DFT results

Calculations on the K2SnTe3 (001) surface (Cmce) (d_slab = 8.8 Å) with AM05 yield an E_vac − E_VBM of 5.13 eV.
With WC, we obtain for a (11-20)-oriented film of Ga2NAs (approximately 7 Å thick, indexed in the ordered unit cell, with Sb on the outermost As sites) an E_vac − E_VBM of 4.64 eV.
Calculations on a free-standing 2D crystal of NaGaO2 with DFT-PBE (remark: doubtful) yield an E_vac − E_VBM of 1.80 eV.
Calculations on the rutile-type MgH2 (001) surface (d_slab = 18.0 Å) with DFT-PBEsol yield an E_vac − E_VBM of 5.35 eV.
Calculations on the rh-In2O3 (0001) surface (d_slab = 7.4 Å) with PBE0@PBE yield an E_vac − E_VBM of 8.18 eV. Measurements on In2O3 (Ia-3) find an ionisation energy of 8.15 eV.
With r²SCAN+D3(BJ), we obtain for the MgGeN2 (11-20) surface (P3m1) (d_slab = 4.9 Å) an E_vac − E_VBM of 5.40 eV.
Calculations on the (100) surface of TiO2(B) (C2/m) (11.8 Å film) with DFT-PBE yield an E_vac − E_VBM of 7.50 eV. Experimentally, TiO2 (phase not stated) has an ionisation energy of 7.3 eV.
Calculations on a free-standing 2D crystal of BiSbSeTe2 (C2/m) (2-layer) with PBE+D3(BJ) yield an E_vac − E_VBM of 4.89 eV.
Calculations on the MgCd3HgTe5 (100) surface (Imm2) (d_slab = 9.4 Å) with DFT-PBE yield an E_vac − E_VBM of 5.28 eV.
Calculations on the LuCuS2 (11-20) surface (P3m1) (d_slab = 7.6 Å) with DFT-PBEsol yield an E_vac − E_VBM of 4.72 eV.
With r²SCAN+D3(BJ), we obtain for a Cd atom occupying an Al lattice site (CdAl) (next to 1 Al and 3 S) in a sheet of Al2SeS (12.5% Cd doping) (remark: doubtful) an E_vac − E_VBM of 6.45 eV.
With DFT-PBEsol, we obtain for the beta-Lu2Si2O7 (110) surface (d_slab = 10.6 Å) an E_vac − E_VBM of 6.65 eV.
Calculations on the CdAs (010) surface (Pbca) (d_slab = 7.8 Å) with HSE06@PBE yield an E_vac − E_VBM of 4.91 eV.
With DFT-PBE, we obtain for the InGaSb2 (11-20) surface (P3m1) (d_slab = 6.7 Å) an E_vac − E_VBM of 4.75 eV.
With PBE0@PBE, we obtain for a free-standing 2D crystal of InGaSe2 (R3m) (3-layer) (remark: doubtful) an E_vac − E_VBM of 6.29 eV.
With SCAN, we obtain for the Al2NP (11-20) surface (P3m1) (d_slab = 8.7 Å) an E_vac − E_VBM of 5.29 eV.
With DFT-PBE, we obtain for the LiCuCl2 (11-20) surface (P3m1) (d_slab = 5.8 Å) an E_vac − E_VBM of 5.32 eV.
Calculations on the In2AlPAs2 (010) surface (Cm) (d_slab = 8.4 Å) with DFT-r2SCAN yield an E_vac − E_VBM of 5.46 eV.
Calculations on a free-standing 2D crystal of In5GaSe6 with DFT-PBEsol (remark: doubtful) yield an E_vac − E_VBM of 5.90 eV.
With PBE+D3(BJ), we obtain for a free-standing 2D crystal of beta-ZrNCl (thickness 1 layer) an E_vac − E_VBM of 6.67 eV.
Calculations on the InGaPAs (11-20) surface (R3m) (d_slab = 12.4 Å) with HSE06@PBE yield an E_vac − E_VBM of 5.43 eV.
With DFT (LDA), we obtain for the (110) surface of MgO (Fm-3m) (19.3 Å film) an E_vac − E_VBM of 4.92 eV. Measurements on MgO (Fm-3m) find an ionisation energy of 6.7 eV (MIES).
With HSE06@PBE, we obtain for the InAlGa2P4 (010) surface (Cm) (d_slab = 4.0 Å) an E_vac − E_VBM of 6.24 eV.
Calculations on the rocksalt CaO (110) surface (Fm-3m) (d_slab = 3.4 Å) with DFT-r2SCAN yield an E_vac − E_VBM of 3.98 eV.